Calculated properties

Crystal; Case; Theory; Remark; Highest harmonic LVM wavenumber of the defect in a rigid host [cm⁻¹]; Bader charge q_Bader of that Cl [e]
amorphous InGaZnO₄ with one O atom replaced by Cl; charge +1, as a chloride ion, with Cl bonded to Ga at 2.27 Å, Zn at 2.36 Å; r2SCAN; a learned potential made the glass; 277; -0.61